SrZn₂AlGe (#42) was studied in hybrid DFT (HSE06), where its D(E) averaged from about 0.4 eV below to about 0.4 eV above EF equals 0.196 states/eV per atom and its frequency of the highest optical mode at Γ in the computed cell equals 322.9 cm-1.

TiO₃ (#166) was studied in r²SCAN+SOC, where its D(E) averaged from about 0.4 eV below to about 0.4 eV above EF equals 0.417 states/eV per atom, its largest local spin magnetic moment μ_spin equals 0.660 μ_B and its largest orbital moment magnitude on any atom equals 0.002 μ_B.

Co₂RhNi₃Sc₆ (#71) was studied in DFT (r2SCAN), where its D(E) averaged from about 0.4 eV below to about 0.4 eV above EF equals 0.633 states/eV per atom.

GeP₂ (#205) was studied in DFT (r2SCAN), where its D(E) averaged from about 0.4 eV below to about 0.4 eV above EF equals 0.224 states/eV per atom.

Within hybrid DFT (HSE06), Ga₂Al₄N₅P (#156) is found to have a D(E) averaged from about 0.4 eV below to about 0.4 eV above EF of 0.031 states/eV per atom.

TiCoNiZn (#22) was studied in DFT-PBEsol (remark: doubtful: the average over energy may be far from the value at the Fermi level itself, and can even change the other way), where its D(E) averaged from about 0.4 eV below to about 0.4 eV above EF equals 0.549 states/eV per atom.

WInO4 (P21/c) (-1.2% uniaxial strain along [100]) was studied in rev-vdW-DF2, where its D(E) averaged from about 0.4 eV below to about 0.4 eV above EF equals 0.404 states/eV per atom.

HfPd₂Al (#139) was studied in M06-SX, where its D(E) averaged from about 0.4 eV below to about 0.4 eV above EF equals 0.374 states/eV per atom.